Calculated properties

* BaNaO12Sr3Ta3 (#166): r2SCAN+rVV10 (remark: doubtful: the cell and its end members may not have kept one structure) alloy formation enthalpy from the Im-3m parent compounds NaBa4Ta3O12 and NaSr4Ta3O12 1.695 meV per atom